Computed values

crystal; system; functional; remark; harmonic wavenumber of the band's lowest mode [cm-1]; harmonic wavenumber of the band's highest mode [cm-1]
H-terminated Si(111) (one H per surface Si atom); band of the Si-H stretch of SiH bonded to three Si (4 modes per cell) at the reacting site before the step Si-H* + MoO2Cl2 → Si-MoO2Cl* + HCl, 1.2 nm² per periodic cell; r2SCAN+rVV10; -; 2144; 2150
bare α-quartz SiO2(0001), closed by siloxane bridges; "band of the antisymmetric Hf-N stretch of N bonded to two C and Hf (mixed with the rock of CH3 bonded to C; skeletal bend at N bonded to two C and Hf; 2 modes per cell) at the reacting site after the step Hf(NEtMe)4 → Hf(NEtMe)3* + NEtMe*, 1.4 nm² per periodic cell"; r2SCAN+rVV10; "such values missed their lab check in r2SCAN+rVV10; the product may have lower forms"; 564; 575